First-principles data

According to r²SCAN, tetragonal B2GaHf2Ir5 (P4/mbm) has an average imaginary part of the interband relative permittivity (800–2500 nm) of 18.